Within r2SCAN, off-center O on the Ni site in Al3Ni2 (P-3m1) (remark: not checked against measurements; a lower pair with a displaced host atom isn't counted) is found to have a formation energy relative to that of O's most stable site (extreme Ni-rich limit, where a native defect costs no energy) of 0.25 eV. Within RPBE, interstitial O next to a vacancy of Ni in Al3Ni (Pnma) (remark: not checked against measurements; a lower pair with a displaced host atom isn't counted) is found to have a formation energy relative to that of O's most stable site (extreme Al-rich limit, where a native defect costs no energy) of 0.00 eV, a formation energy relative to that of O's most stable site (extreme Ni-rich limit, where a native defect costs no energy) of 0.92 eV and a formation energy relative to that of O's most stable site (chemical potentials midway between their two extremes) of 0.07 eV.